Calculated properties

## InGa2PAs2 in #156
DFT-PBE results
remark: doubtful: it includes the strain energy of another functional's geometry
ΔEf: -0.28 eV atom⁻¹

## MnFePt3Ni3 in P-4m2
SevenNet-l3i5 (machine-learned potential) results
c44: 86.21 GPa
isotropic Poisson ratio (VRH): 0.364
longitudinal sound speed in the polycrystalline material: 4.858 km s⁻¹
speed of sound (shear waves, polycrystal): 2.248 km s⁻¹
Debye temperature ΘD from the average sound velocity: 323.4 K

## SrCaRu2O6 in #121, +1.5% axial strain in the [100] direction
SevenNet-l3i5 (machine-learned potential) results
strain energy: 1.170 meV atom⁻¹
uniaxial stress (+ tensile, − compressive): 2.039 GPa

## In3GaSe4 in #156
PET-OMat-S+D3(BJ) (machine-learned potential) results
c44: 9.82 GPa
isotropic Poisson ratio (VRH): 0.267

## CdZnTe2 in #160, -1.2% (0001) biaxial strain
DFT-PBE results
min. optical phonon freq. at Γ (imag. as negative): 33.50 cm-1

## 10H-zinc sulfide, at 3 GPa
PBEsol+D3(BJ) results
CBM effective mass: 0.17 m_0
measured: ZnS (phase not stated) at ambient pressure: electron mass = 0.28 m_e (at Γ)

## B2 ScAl in Pm-3m, -1% biaxial strain in the (001) plane
MACE-MPA-0 (machine-learned potential) results
strain energy: 1.397 meV atom⁻¹
⟨σ∥⟩ (tension positive): -1.132 GPa

## Ta2NbN3 in P-6
PET-OMAD-S (machine-learned potential) results
min. optical phonon freq. at Γ (imag. as negative): 153.3 cm-1

## InGaNAs in #6
PBE+D3 results
near-Fermi-level density of states (DOS, window half-width ≈ 0.4 eV): 0.115 states/eV per atom

## PtPd2NiSi4 in Pm, -1.5% biaxial strain in the (001) plane
DFT-PBEsol results
unit-cell parameter a: 5.351 angstrom
length of lattice vector b: 3.424 angstrom
unit-cell edge length c: 6.024 angstrom
crystallographic density Dx: 8.711 g/cm³
⟨dNN⟩: 2.368 angstrom
minimum first-shell coordination distance d_min of Si: 2.339 angstrom

## W2Se3O, sheet
PET-OMAD-S (machine-learned potential) results
remark: without LO-TO splitting
highest-frequency Γ mode without LO–TO splitting: 539 cm-1

## Cs2TeCl6 in Fm-3m, at 1 GPa
optB86b-vdW results
calculated lowest direct bandgap: 2.741 eV

## Si2CO6 in #5, -1.2% axial strain in the [010] direction
DFT (LDA) results
cell volume per atom: 10.0 A^3/atom

## nickel in #227
DFT (LDA) results
remark: doubtful
magnetic moment per atom: 0.33 μ_B/atom
measured: Ni (fcc, Fm-3m): saturation moment per atom = 0.604 μB (0 K)

## CdAuP3 in C2/m
WC results
DOS(EF): 0.212 states/eV per atom

## WMoS6 in P4/mmm
PET-MAD-S 1.6 (machine-learned potential) results
cell volume per atom: 25.4 A^3/atom